When a Zn atom (neighbours O at 1.90, 1.95, 2.03 and 2.13 Å; nearest metal Zn at 2.71 Å; 2.55 Å from the defect) at interstitial H (charge +1; as a hydroxyl; nearest metals Zn at 2.5 Å, Zn at 2.5 Å, Zn at 2.6 Å, Zn at 2.6 Å and Zn at 2.6 Å) in amorphous indium zinc oxide with an atomic In:Zn ratio of 1:3 is calculated with LAK on r2SCAN geometries (remark: such values missed their lab check; a learned potential made the glass; includes a lasting rearrangement of the glass), the zinc-67 quadrupolar coupling C_Q is -27.5 MHz and the EFG asymmetry parameter η is 0.87.
When SiMe3F adsorbed on Ru(0001), with a quarter layer of O in hcp hollows (2×2) (coverage 0.99 per nm², intact) is calculated with r2SCAN+rVV10, the slab deformation energy is 0.01 eV, the energy cost of distorting the adsorbate from its free geometry to its adsorbed geometry is 0.05 eV, the interaction energy between the deformed adsorbate and the deformed surface is -0.93 eV and the change in nonlocal dispersion energy on adsorption is -0.42 eV.